Calculated properties

r²SCAN on r²SCAN+rVV10 geometries predicts that a free-standing (110) slab of polar orthorhombic (Pca21) HfO<sub>2</sub> with 8 cation layers (top and bottom surfaces each with 5 adsorbed H<sub>2</sub>O per 36 Å² cell, polar direction c) (remark: not checked against measurements) has an E − E<sub>ref</sub> (ref.: bulk monoclinic P21/c with isolated H<sub>2</sub>O at 0 K) of -195.0 meV per cation and a bulk energy of the parent phase with respect to monoclinic P21/c bulk of 61.7 meV per cation.
HSE06 on r²SCAN geometries predicts that an O atom (bonded to 2 In, 1 Ga and 1 Zn; 2.51 Å from the defect) at an O vacancy (charge 0; the missing O was bonded to 3 In and 1 Zn; nearest metals Zn at 1.5 Å, In at 2.0 Å, In at 2.4 Å, In at 2.7 Å and In at 3.4 Å) in amorphous In-Ga-Zn-O (In:Ga:Zn = 3:1:2) (remark: such values missed their lab check; a learned potential made the glass; includes a lasting rearrangement of the glass) has a ¹⁷O QCC (C_Q) of 3.51 MHz.
PBEsol gives the Mo solute atom at the (0001) surface of Ru in P6<sub>3</sub>/mmc, #194 (unreconstructed stepped (01-19) slab, B-type steps (close-packed, triangular microfacet) alternating with A-type, terraces 10.5 Å wide on average, Mo impurity on an outermost-layer Ru site at the centre of the terrace, 8.1 Å of step per impurity) a Mo site moment, m(Mo) of 0.0 Bohr magnetons.
LAK on r²SCAN geometries predicts that a Zn atom (bonded to 4 O; 3.96 Å from the defect) at interstitial H (charge -1; as H on metal; nearest metals Ga at 1.6 Å, Ga at 2.4 Å, Zn at 2.4 Å, Zn at 2.9 Å and In at 3.2 Å) in amorphous In-Ga-Zn-O (In:Ga:Zn = 5:1:6) (remark: such values missed their lab check; a learned potential made the glass; usually not the lowest form at this charge) has a ⁶⁷Zn C_Q of 13.0 MHz.
r²SCAN+rVV10//rev-vdW-DF2 predicts that Cu(hfac)(cod) adsorbed on Cu(111) (cod: 1,5-cyclooctadiene, hfac: hexafluoroacetylacetonate) (remark: the same calculation in rev-vdW-DF2 missed its lab check on binding energies; some starts fell apart, so it may be short-lived) has a harmonic-oscillator adsorption free energy at 10 Pa, 200 °C of -0.04 eV, a harmonic-oscillator adsorption free energy at 10 Pa, 300 °C of 0.24 eV and a harmonic-oscillator adsorption free energy at 10 Pa, 400 °C of 0.52 eV.
r2SCAN gives phosphorus substituted for nickel at the (011) twin boundary in MnP-structured NiSi (solute coverage of 3.01 nm⁻²) (remark: the solute changed the boundary's structure) a nearest-neighbor P-Si distance (shortest) of 2.26 Å, a nearest-neighbor P-Ni distance (shortest) of 2.35 Å, a Q<sub>Bader</sub> of solute P of -1.29 e and a grain boundary expansion relative to the clean boundary, measured along the boundary normal of 0.35 Å.
scalar-relativistic Hartree-Fock predicts that an isolated neutral Be–Mg atom pair (lowest-energy state found, with respect to the isolated atoms) (remark: not checked against measurements) has a pair interaction energy at an interatomic distance of 1.2 Å of 12.18 eV, a pair interaction energy at an interatomic distance of 1.3 Å of 9.590 eV, a pair interaction energy at an interatomic distance of 1.4 Å of 7.606 eV, a pair interaction energy at an interatomic distance of 1.5 Å of 6.077 eV, a pair interaction energy at an interatomic distance of 1.6 Å of 4.833 eV and a pair interaction energy at an interatomic distance of 1.8 Å of 2.758 eV.
HSE06-D3(BJ)//r²SCAN+rVV10 with a ωB97M-V cluster correction predicts that the reaction O-Hf(MeCp)2(OMe)* + O3 → O-Hf(MeCp)(OMe)(MeCpO3)* (oxidant's insertion; following O-H* + Hf(MeCp)2Me(OMe) → O-Hf(MeCp)2(OMe)* + CH4; the grafted Hf is bonded to one O of the surface) on α-cristobalite SiO2(101) with 4.9 single silanols per nm² (1.63 nm² cell) (remark: not checked against measurements; one determinant describes ozone poorly) has a transition-state energy relative to an intermediate of -0.09 eV and an overall energy barrier (largest rise from any state to a later one) of 0.00 eV.
HSE06-D3(BJ)//r²SCAN+rVV10 predicts that the reaction In* + 3 F* + HI(g) → In vacancy + InF2I(g) + HF(g) at a top In atom (originally bonded to 6 F) on InF<sub>3</sub>(01-12) surface (1.17 nm² supercell) (remark: r2SCAN+rVV10 missed its lab check on which materials etch) has an energy of the overall reaction per atom removed of 3.71 eV.
PBEsol + Boltzmann transport with a constant mean free path predicts that P1 Pt5 Zn1 in P4/mmm, #123 (r²SCAN geometry) (remark: the same calculation in r2SCAN missed its lab check) has a n<sub>H</sub>(295 K) from the magnitude of the mean Hall coefficient of 1.47 ×10²² cm⁻³ and a 295 K Hall mobility per nm of MFP of 2.89 cm²/Vs.
ωB97M-V//ωB97X-D3(BJ) gives the gas-phase dissociative electron attachment e⁻ + As(CF3)3 → As(CF3)2 + CF3⁻ (remark: not checked against measurements) a thermochemical reaction threshold ΔE(0 K) of 0.83 eV.
HSE06 on r²SCAN geometries gives an O atom (bonded to 3 In and 1 Ga at 1.84 to 2.33 Å) in amorphous In-Ga-Zn-O (In:Ga:Zn = 10:1:1) (defect-free quenched configuration #1) (remark: such values missed their lab check; a learned potential made the glass) a ¹⁷O QCC (C_Q) of 2.51 MHz.
HSE06-D3(BJ)//r²SCAN+rVV10 with a CCSD(T) cluster correction gives the etch step (*N)2(*NH)SiF + HCl(g) → (*N)(*NH)SiClF + *NH (HCl breaking the Si-N back bond (to *N)) on β-Si<sub>3</sub>N<sub>4</sub>(0001) with a mixed termination of 6.0 OH nm⁻² and 6.0 NH nm⁻² (cell area 1.50 nm²) (remark: not checked against measurements; the surface is metastable, as it has a lower form) an initial-state adsorption energy E<sub>ad</sub> (negative for binding) of -0.26 eV and a ΔE<sub>rxn</sub> from isolated reactants to product of 1.33 eV.
DD-r²SCAN gives Ru<sub>i</sub> in α-Al<sub>2</sub>O<sub>3</sub> (spin-polarized, total moment 1 μB at charge state +3 and 0 μB at charge state +2, not the lowest-energy structure but a metastable one at charge state +2) (remark: such barriers missed their lab check, and real ones can be far lower) a nonradiative hole capture barrier in the Marcus approximation, charge state +2 before capture of 1.09 eV.
ωB97M-V//ωB97X-D3(BJ) predicts that gaseous RhF4 (name: rhodium tetrafluoride) (remark: not checked against measurements; a ground state's spin is unsure) has an adiabatic ionization potential of 12.36 eV.
B3LYP-D4/C-PCM with no outer waters gives aqueous [WO2(C3H3O4)(OH)(H2O)] (distorted octahedral, singlet, ligand bound by 2 carboxyl O, protonated at carboxyl O; ligand, in any protonation state: malonate) a highest harmonic vibrational frequency of 3815 cm^-1.
r2SCAN gives an O atom (bonded to 1 In, 1 Ga and 2 Zn; 3.45 Å from the defect) at an O vacancy holding one H (charge -1; as H on metal; the missing O was bonded to 1 In, 1 Ga and 2 Zn; nearest metals Zn at 1.7 Å, Zn at 1.8 Å, Ga at 1.8 Å, In at 2.6 Å and Zn at 3.3 Å) in amorphous InGaZnO4 (cooled at 270 K/ps) (remark: such values missed their lab check; a learned potential made the glass; it may ionize in a larger cell; metals trap two of the electrons, and in HSE06 such forms are almost never as stable as charge +1; the sign means little, as η is near 1) a ¹⁷O QCC (C_Q) of -2.97 MHz and a η (EFG) of 0.94.
ωB97M-V/SMD//B3LYP-D4 predicts that aqueous-phase Ge–O bond scission by F⁻ in the GeF<sub>3</sub>-OSiH<sub>3</sub> model cluster for the oxide of SiGe (3 extra explicit H2O, [etchant] = 1 M, associative pathway) (remark: this method missed its lab check) has a ΔG‡ of TS4 (Ge–O bond scission) measured from the separated reactants at 25 °C of -44.2 kJ mol⁻¹ and a G(product complex) − G(separated reactants) at 25 °C of -68.3 kJ mol⁻¹.
r²SCAN + Boltzmann transport with electron-phonon scattering gives CrB-type NiB (b > c > a) (remark: this method missed its lab check on Hall coefficients for a constant mean free path) a low-field ordinary Hall constant at 295 K for a field applied along the a direction (positive if hole-like) of 1.08 ×10⁻¹⁰ m³/C, a low-field ordinary Hall constant at 295 K for a field applied along the b direction (positive if hole-like) of 3.94 ×10⁻¹⁰ m³/C, a low-field ordinary R<sub>H</sub> (295 K, H ∥ c) of 1.50 ×10⁻¹⁰ m³/C, an orientation-averaged normal Hall coefficient at 295 K (low field, negative for n-type conduction) of 2.17 ×10⁻¹⁰ m³/C and a μ<sub>Hall</sub> (295 K, e-ph scattering only, from direction-averaged quantities) of 23 cm²/Vs.
r2SCAN predicts that a dangling bond of C3≡Si• type near the Al<sub>2</sub>O<sub>3</sub>/4H-SiC(0001) interface (0.8 Å into the 4H-SiC from interface 1, the Si face, (0001), of 4H-SiC against Al2O3, total charge +1, reaction: Si-H + H on an anion → bare Si + H2) (remark: one path at one site in one model; only H's modes are counted, with one too many at the saddle; the same calculation in HSE06 missed its lab check) has a ZPE correction to the forward barrier (H) of -0.143 eV, a ZPE(TS) − ZPE(initial state), D isotope of -0.101 eV, a ΔZPE‡_rev (H) of 0.021 eV, a ΔZPE of the reverse barrier with deuterium of 0.015 eV, a ZPE correction to the reaction energy (H) of -0.164 eV and a change in reaction energy due to zero-point energy, deuterated of -0.116 eV.
rev-vdW-DF2 predicts that the reaction WH* → W* + H* on W(110) (remark: this method missed its lab check) has an energy barrier for the surface reaction from the adsorbed initial state of 0.14 eV.
HSE06 gives O-deficient t-HfO<sub>2</sub> (P42/nmc) with 3.12% of O sites vacant and uncompensated (relaxed lattice, Hf<sub>32</sub>O<sub>62</sub> simulation cell) (remark: not checked against measurements) a computed energy gap (counting any defect levels) of 2.18 eV.
r2SCAN predicts that N<sub>i</sub> in 4H-SiC (4H polytype, +1 charge state, C site with 4 Si neighbors at 1.88–1.90 Å) (remark: such values missed their lab check) has an average change in carbon 1s binding energy from its perfect-crystal value for 2 atoms 3.7 Å from the defect center (initial-state approximation) of 0.49 eV.
RPBE predicts that CrB-type YSi in Cmcm has a unit cell dimension a of 4.3102 Å, a lattice constant b of 10.6399 Å and a unit cell dimension c of 3.8672 Å. Measurements on it find a = 4.25, c = 3.83 Å (on the paper's own axes).
HSE06 gives a regular Al-O bond near the interface of Al2O3 on As-terminated In0.5Ga0.5As(001) (1.0 Å into the amorphous Al2O3 from interface 1, the upper As-terminated (001) face of In0.5Ga0.5As against Al2O3, total charge 0, reaction: Al-O + H2O → Al-OH + H-O) (remark: one path at one site in one model; the bonds that change differ from those named; the reactants have a lower arrangement; not checked against measurements) an IS energy referenced to the separated reactants, neutral site and gas-phase H<sub>2</sub>O of 0.53 eV.
r2SCAN predicts that Sc substituting for Hf at the I2 intrinsic stacking fault on (0001) in Hf in P6<sub>3</sub>/mmc, #194 (remark: not checked against measurements) has a ΔE<sub>seg</sub> (site adjacent to the fault plane, nearest position, negative = segregation favored) of 0.116 eV and a minimum segregation energy among sites near the fault, negative if attractive of 0.034 eV.
RPBE//r²SCAN+rVV10 predicts that the etch step (*Si)3Si• + HBr(g) → (*Si)3SiBr + H(g) (the dangling bond taking Br from HBr) on Si(111) with one F on each top Si atom (1.15 nm² supercell) (remark: not checked against measurements) has a binding energy of the reactant on the surface before reaction (negative if bound) of 0.01 eV, an energy of the separated products relative to the separated reactants of 0.64 eV, a reaction energy before product desorption, relative to the separated reactants of 0.68 eV and an energy of the desorbed gaseous product relative to its adsorbed state of -0.04 eV.
TASK predicts that an O vacancy with added N near the interface of amorphous Al2O3 on amorphous InGaZnO4 (5.1 Å into the amorphous Al2O3 from interface 2) (remark: one site in one model; the same calculation in HSE06 missed its lab check) has a thermodynamic charge-state transition energy (0/-1) measured from the valence band top of amorphous InGaZnO<sub>4</sub> of 1.71 eV.
PBEsol ΔSCF on HSE06 geometries gives an O atom (bonded to 2 Si at 1.63 to 1.66 Å with an angle of 130°; 3.4 Å from the defect's centre; 0.8 Å into the amorphous SiO2 from the interface) at a Si dangling bond (backed by three Si) (charge 0; spin moment 1 μB; 0.9 Å into the Si from the interface) in a stack of SiO<sub>2</sub>/Si(001) (model 3) (remark: atoms' shifts narrowly missed their lab check; one small model of the interface) an initial-state contribution to the O 1s core-level shift relative to the mean line position inside defect-free amorphous SiO<sub>2</sub> of -0.06 eV and an O 1s binding energy shift arising from final-state effects, relative to the average line inside the amorphous SiO<sub>2</sub> in the absence of the defect of -1.05 eV.
r²SCAN+rVV10 predicts that one Pt atom on free-standing monolayer 1T-HfSe2 with one Se vacancy in the upper face (remark: this method missed its lab check) has an adsorption energy at the most stable site, relative to the isolated atom (positive = bound) of 7.69 eV, an energy at the penetration transition state, referenced to the free atom of -5.57 eV, a relative energy of the deepest site (zero: Pt atom in its bulk) of -1.58 eV, a saddle-point energy for Pt permeation through the sheet, relative to bulk Pt of 0.54 eV, a relative energy of the deepest site (zero: adatom on pristine sheet) of -3.11 eV and an energy at the through-sheet saddle point with respect to an adatom on the defect-free sheet of -1.00 eV.
transition-state theory on HSE06-D3(BJ)//r²SCAN+rVV10 gives the reaction PH2C(CH3)3(g) → PHC(CH3)3* + H* (dissociative adsorption) at the two atoms of one dimer (bare As and bare As) on clean GaAs(001)-c(4×4)β (the dimer is the middle one of its block, 1.28 nm² cell) (remark: r2SCAN+rVV10 missed its lab check on barriers) a log10[k(400 °C)/s⁻¹], starting from the adsorbed state of -2.1, a log10[k(550 °C)/s⁻¹], starting from the adsorbed state of 0.6 and a log10[k(700 °C)/s⁻¹], starting from the adsorbed state of 2.5.
r²SCAN molecular dynamics gives the recoil ejection of F from the surface of fluorinated MgO(111), with 13.1 bridging F per nm² (kick along the outward normal to the F atom, which has 3 F-Mg bonds to the surface and is outermost, 0.91 nm² cell at 0 K, one trajectory after a recoil of 9.176 eV) (remark: the fragment may still share charge with the slab where its flight was stopped) a backward pull on the F atom 5.68 fs into the trajectory of 3.11 eV/Å, a backward pull on the F atom 11.91 fs into the trajectory of 3.60 eV/Å, a backward pull on the F atom 17.83 fs into the trajectory of 3.05 eV/Å, a backward pull on the F atom 26.1 fs into the trajectory of 2.28 eV/Å, a backward pull on the F atom 35.95 fs into the trajectory of 1.57 eV/Å and a backward pull on the F atom 45.47 fs into the trajectory of 0.90 eV/Å.